Simulation summary

Crystal & Symmetry & Method & Volume [Å³/atom] \\
\hline
ordered Mg$_{0.25}$Cd$_{0.75}$Te & P$\bar{4}$3m & DFT (PBEsol) & 34 \\
Ruddlesden-Popper Ba$_4$Zr$_3$S$_{10}$ & I4/mmm & DFT (PBEsol) & 26 \\